Calculated properties

formula, symmetry, theory, atomic volume [Å³/atom]
vanadium sulfide VS2, P-3m1, DFT-PBEsol, 16.3
Li2CdTiO4, I-42m, DFT-r2SCAN, 11.9